According to r²SCAN+rVV10, an unsupported (001) nanosheet comprising 6 cationic layers of orthorhombic Pca21-HfO2 (polar axis along c, 1×2 supercell (52 Å²) with 2 OH⁻ adsorbed on the positive surface and 2 H⁺ on the negative surface, 2 Al substituting for Hf and 1 oxygen vacancy, dopants in the outermost cation layer of the positive polar surface) (remark: not checked against measurements; includes a lasting rearrangement of the host) has a mean change on doping in the bond vectors of cation layer 1 (counted from the polarization's positive face) of 0.62 Å, a mean change on doping in the bond vectors of cation layer 2 (counted from the polarization's positive face) of 0.16 Å, a mean change on doping in the bond vectors of cation layer 3 (counted from the polarization's positive face) of 0.06 Å, a mean change on doping in the bond vectors of cation layer 4 (counted from the polarization's positive face) of 0.02 Å, a mean change on doping in the bond vectors of cation layer 5 (counted from the polarization's positive face) of 0.01 Å and a mean change on doping in the bond vectors of cation layer 6 (counted from the polarization's positive face) of 0.00 Å.